DFT-PBE gives CuAu-I ordered Ga₀.₅In₀.₅As (biaxially strained by +1% in the (001) plane) a volume of 26.9 Å³ per atom.